Simulation summary

According to PBEsol, ScGaO3 [R32] has an energy of formation of -2.7 eV/atom. According to PBE, InGa3Sb4 [P-43m] has an energy of formation of -0.1 eV/atom. At the r2SCAN level, β-WP$_{2}$ (remark: doubtful: it includes the strain energy of another functional's geometry) shows an energy of formation of -0.4 eV/atom. According to r2SCAN+D3(BJ)-ATM, Re$_{3}$MoS$_{3}$Se$_{2}$Te$_{3}$ [#8] (remark: doubtful: it includes the strain energy of another functional's geometry) has an energy of formation of -0.3 eV/atom.